DFT-HSE06 run on PtTa₃ (space group Pm3̄n) finished: N(E) within ~0.4 eV of EF = 0.808 states/eV per atom